Calculated properties

1. Ru(0001), with a quarter layer of O in hcp hollows (2×2), surface Ru atom (bonded to 9 Ru, and to N of the adsorbate; 1.2 Å below the adsorbate-free surface's top heavy atom) beside the adsorbed product of the step NH3 → NH2* + H* (NH3 dissociates at a bond to H), coverage 0.99 per nm²: PBEsol ΔSCF on r2SCAN+rVV10 geometries (remark: the product may have lower forms) binding energy Eb of the ruthenium 3d5/2 level with respect to the Fermi energy after calibration to one experimental line 279.81 eV, ΔEB(Ru 3d5/2) relative to the substrate line -0.18 eV